{"compound": "I⁻ + Al channel in DEA to gaseous AlI", "method": "PBE0-D3(BJ)//ωB97X-D3(BJ)", "remark": "not checked against measurements", "thermodynamic threshold (T = 0 K) [eV]": 0.70}
{"compound": "bare Si(111), with adatoms and rest atoms (2×2)", "system": "recoil ejection of Si from the surface, kick along the outward normal to the Si atom, which has 3 Si-Si bonds to the surface and lies 0.70 Å below the highest atom, 1.54 nm² cell at 0 K, one trajectory after a recoil of 7.681 eV", "method": "r2SCAN molecular dynamics", "spin moment inside the atomic spheres of the silicon at 7.55 fs [Bohr magnetons]": 0.00, "spin moment inside the atomic spheres of the silicon at 16 fs [Bohr magnetons]": 0.00, "spin moment inside the atomic spheres of the silicon at 24.59 fs [Bohr magnetons]": 0.00, "spin moment inside the atomic spheres of the silicon at 38.27 fs [Bohr magnetons]": 0.44, "spin moment inside the atomic spheres of the silicon at 57.26 fs [Bohr magnetons]": 0.52, "spin moment inside the atomic spheres of the silicon at 80.94 fs [Bohr magnetons]": 0.56}
{"compound": "amorphous Si3N4 surface with 4.3 NH2 nm⁻² and 4.3 NH nm⁻²", "system": "reaction N-H* + MoCl5 → N-MoCl4* + HCl at a full inhibitor layer of 2,2,6,6-tetramethyl-3,5-heptanedione (enol) (bound by Hthd + NH2* → C11H19O2* + NH3; 1.7 per nm²), cell footprint 1.16 nm²", "method": "HSE06-D3(BJ)//r2SCAN+rVV10", "remark": "not checked against measurements; its edge-sharing tetrahedra may be unusually reactive; one patch of a glass that a learned potential made; the by-product is still bonded; the slab has a lower form", "energy of the byproduct-bound intermediate relative to the separated reactants [eV]": 0.79}
{"compound": "sapphire (Al2O3)", "system": "C substituting for O, charge +1, spin 1/2, about C1 symmetry, nucleus: O with 4 Al at 1.83 to 1.99 Å, 2.51 Å from the atom with the most spin", "method": "PBEsol on HSE06 geometries", "remark": "this charge is never the stable one", "a_iso(¹⁷O) [MHz]": -17.6, "electron–nuclear dipolar coupling constant T for ¹⁷O (A∥ = A_iso + 2T) [MHz]": -11.4, "nuclear quadrupole coupling constant of ¹⁷O [MHz]": 2.18, "N↑ − N↓ in the atom's Voronoi cell [electrons]": 0.069}
{"compound": "wurtzite AlN", "space_group": "P63mc", "system": "Ge substituting for Al, q = +1, defect density 1×10²⁰ cm⁻³, without phonon-carrier scattering, orientational average", "method": "r2SCAN + T-matrix and Boltzmann transport", "remark": "this method missed its lab check on dopants that give free carriers", "κL (300 K, defect mass perturbation only) [W/m-K]": 188}
{"compound": "gas-phase EI fragmentation CrI2 + e⁻ → [CrI]⁺ + I + 2e⁻", "method": "ωB97M-V//ωB97X-D3(BJ)", "remark": "not checked against measurements; includes a large, rough spin-orbit shift", "thermodynamic threshold (T = 0 K) [eV]": 10.29}
{"compound": "the Lu adatom on Al-terminated C15 Al2Lu(111)", "system": "ideal cut, lowest-energy termination", "method": "PBEsol + transition-state theory with r2SCAN vibrations", "remark": "the same calculation in r2SCAN missed its lab check on pure metals' adatoms", "log10 of the surface-defect hopping diffusivity in cm²/s at 300 °C": -17.5, "lg(δD) for surface mass transport, δD in cm³/s, T = 100 °C, stoichiometric crystal": -39.9, "lg(δD) for surface mass transport, δD in cm³/s, T = 300 °C, stoichiometric crystal": -29.4, "lg(δD) for surface mass transport, δD in cm³/s, T = 400 °C, stoichiometric crystal": -26.5}
{"compound": "CH2CHC_ads → CH2_ads + CHC_ads on the Co/Si-terminated (100) face of CoSi (areal density of preadsorbed Si = 15.4 nm⁻²)", "system": "1.17 nm² of surface per periodic cell", "method": "optB88-vdW//rev-vdW-DF2", "remark": "the same calculation in rev-vdW-DF2 missed its lab check on clean surfaces' barriers; the barrier may be too high, as the path starts above the reactants' lowest state", "activation barrier relative to the adsorbed reactant [eV]": 2.60, "ΔEa,app (covered − clean), with gas-phase reference states [eV]": 0.67}
{"compound": "interstitial fluorine in amorphous indium gallium zinc oxide (In:Ga:Zn = 2:1:3)", "system": "fluorine incorporated as fluoride, bridging zinc (1.94 Å) and indium (2.35 Å), defect charge -1", "method": "r²SCAN", "remark": "a learned potential made the glass", "highest harmonic LVM wavenumber of the defect in a rigid host [cm^-1]": 387, "QTAIM charge of that F atom [e]": -0.81}
{"compound": "adsorbate-free Ru(0001)", "system": "reaction NMe2* → MeN=CH2* + H* (ligand's decomposition on a metal; following HNMe2 → NMe2* + H), cell cross-section 1.01 nm² parallel to the surface", "method": "rev-vdW-DF2//r2SCAN+rVV10", "remark": "not checked against measurements", "reaction energy, E(products) − E(reactants) [eV]": -0.32}
{"compound": "ZnInGaO4", "space_group": "R3m", "system": "Ca substituting for In, modeled as ordered, q = -1 defects at 1E20/cm³, no phonon scattering by electrons or holes", "method": "PBEsol (partly with r2SCAN force constants) + T-matrix and Boltzmann transport", "remark": "the same calculation in r2SCAN missed its lab check on dopants that give free carriers; the defect's scattering is probably a little low; the real, disordered material conducts heat much less well", "average inverse relaxation time for phonon-defect scattering at 0.5 THz [ns⁻¹]": 0.013, "average inverse relaxation time for phonon-defect scattering at 1 THz [ns⁻¹]": 0.19, "average inverse relaxation time for phonon-defect scattering at 1.5 THz [ns⁻¹]": 0.89, "average inverse relaxation time for phonon-defect scattering at 2 THz [ns⁻¹]": 2.2, "average inverse relaxation time for phonon-defect scattering at 3 THz [ns⁻¹]": 23, "average inverse relaxation time for phonon-defect scattering at 4 THz [ns⁻¹]": 26}
{"compound": "GaN", "space_group": "P63mc", "system": "Ga vacancy at the threading screw dislocation (TSD) with b = c, Burgers vector b = [0001], ξ ∥ [0001], most stable core structure found, defect spacing of 10.4 Å along the dislocation line", "method": "r²SCAN", "remark": "this method missed its lab check in Si", "binding energy to the dislocation (positive = attractive) for a mid-gap Fermi level, charge state +1 at the core and -1 in the bulk [eV]": 6.14, "Eb to the dislocation (q = +1, Eb > 0 attractive) [eV]": 7.45, "Eb to the dislocation (q = 0, Eb > 0 attractive) [eV]": 6.36, "Eb to the dislocation (q = -1, Eb > 0 attractive) [eV]": 5.82}
{"compound": "a-InZnO (In:Zn = 1:3)", "system": "O atom (of those within 4 Å) whose 1s level changes most at an O vacancy holding one H (charge +1)", "method": "HSE06 ΔSCF on r2SCAN geometries", "remark": "not checked against measurements; a learned potential made the glass; some sites aren't minima in HSE06; some sites include a lasting rearrangement of the glass", "1σ spread of the O 1s core-level binding-energy shift over 12 sites [eV]": 0.37}
{"compound": "freestanding (110)-oriented rutile TiO2 (P42/mnm) film 4 cation layers thick", "system": "2×1 supercell, 2 NH3 adsorbed on each surface per 38 Å² cell", "method": "PBEsol on r2SCAN+rVV10 geometries", "remark": "not checked against measurements", "surface energy (mean of both faces, relative to the crystal and free NH3 at 0 K) [J/m^2]": -0.08, "adsorption energy per NH3 relative to the bare film (negative if favorable) [eV]": -0.720}
{"compound": "amorphous Si2N2O surface model with NH2, OH and NH groups at respective areal densities of 1.7, 3.4 and 3.4 nm⁻²", "system": "tricarbonyl(trimethylenemethane)ruthenium adsorbed on a full inhibitor layer of (dimethylamino)trimethylsilane (bound by SiMe3(NMe2) + H* → SiC3H9* + C2H7N; 2.5 per nm²), less one molecule per cell,, supercell area 1.18 nm², p_gas = 10 Pa", "method": "transition-state theory on rev-vdW-DF2//r2SCAN+rVV10", "remark": "not checked against measurements; one patch of a glass that a learned potential made; the slab has a lower form; with estimated vibrations", "log10 of the equilibrium fractional coverage by the intact molecule at 250 °C, ignoring reactions": -9.7}
{"compound": "H-covered Si(001)-2×1, with one Sn atom just under the site", "system": "reaction H* + H* → H2(g) (recombinative desorption) at neighbouring atoms of two dimers in one row (Si-H and Si-H), 2.36 nm² cell", "method": "HSE06-D3(BJ)//r2SCAN+rVV10", "remark": "r2SCAN+rVV10 missed its lab check on barriers", "energy barrier [eV]": 2.28, "reverse reaction barrier relative to the adsorbed product state [eV]": 0.00, "overall activation energy, largest rise from any state to a later one, with desorption included [eV]": 2.34}